Calculated properties

According to DFT (PBEsol), Na2UF8 (I4/mmm) (+1.2% biaxial strain in the (001) plane) has a mean atomic volume of 15.1 Å3/atom.